Simulation summary

HSE gives the point defect Cl_Se in orthorhombic PtSnSe (space group Pca21) (remark: further charges may be stable) a transition level above valence band (+1/0) of 0.64 eV and a transition level below conduction band (+1/0) of 0.00 eV.